Computed values

We ran r²SCAN+U on Pb2VO(AsO4)2 (P2_1/c) and found that its hole effective mass at 9° from the a* axis is 1.9 m0, its b-axis hole mass mh,b is 3.2 m0 and its effective mass of holes at 9° to the c-axis is 13 m0.
We ran r²SCAN+rVV10 on C13H13ClO5 (C2) and found that its hole effective mass along [001] is 8.9 m0.
When C6H4BrHgNO2 (C2/c) is calculated with r²SCAN+rVV10, the b-axis hole mass mh,b is 4.2 m0, the hole effective mass at 5° from the a* axis is 5.4 m0 and the effective mass of holes at 5° to the c-axis is 18 m0.
When K2NaGaAs2 (Ibam) is calculated with r²SCAN+rVV10, the a-axis hole effective mass is 0.76 m0, the hole effective mass along [001] is 1.6 m0 and the b-axis hole mass mh,b is 17 m0.